DFT results

Ti3VC2N2 in Cm
functional: MACE-MPA-0 (machine-learned potential)
remark: without LO-TO splitting
top zone-centre optical mode: 660 cm-1

(100) CoPd3 surface in I4/mmm, film thickness 5.7 Å
functional: DFT (PBEsol)
magnetic moment: 0.8 μ_B/atom

Zr2Sn in P4/nmm
functional: r²SCAN+rVV10
calculated electronic band gap: 0.0 eV

Rh3Sn in P63/mmc, (10-10) surface, 14.5 Å film
functional: MACE-MPA-0 (machine-learned potential)
E_surf: 1.5 J m⁻²

YZn6Ga2 in P4/mmm, Y-site Ca, 1/4 substitution
functional: r2SCAN meta-GGA
DOS within ~0.4 eV of EF: 0.220 states/eV per atom

Mg8YAg4 in C2/m, neutral Mg-site vacancy (14-fold site), 26-site supercell
functional: r2SCAN meta-GGA
DOS within ~0.4 eV of EF: 0.469 states/eV per atom

SnGeTe2, Te-site S (5-fold site) in a sheet, 1/18 substitution
functional: HSE06 hybrid DFT
calculated max. energy gap near EF: 1.324 eV
calculated gap between the highest occupied and lowest unoccupied levels: 1.324 eV

tetragonal BaO2, Ba-site Sc, dopant: Sc, 12.5%
functional: DFT (PBEsol)
total spin magnetic moment of the cell: 1 Bohr magnetons
highest spin moment of any atom: 0.567 Bohr magnetons

KRuO3 in R-3m, Ru-site Fe, 1/8 substitution
functional: DFT (PBEsol)
DOS within ~0.4 eV of EF: 0.340 states/eV per atom
spin polarization near the Fermi level: -6.11 %
total spin magnetic moment of the cell: 1.295 Bohr magnetons
highest spin moment of any atom: 1.062 Bohr magnetons

La2InGa in P4/mmm, (110) surface, 10.7 Å film
functional: r²SCAN+rVV10+SOC
E_surf: 1.0 J m⁻²

Ge2Si3C5 in P1, Ge-site In (next to 1 C), 1/8 substitution
functional: HSE06 hybrid DFT
DOS within ~0.4 eV of EF: 0.078 states/eV per atom

MgAg8Sn2 in C2/m, (001) surface, 12.7 Å film
functional: DFT (PBEsol)
E_surf: 0.9 J m⁻²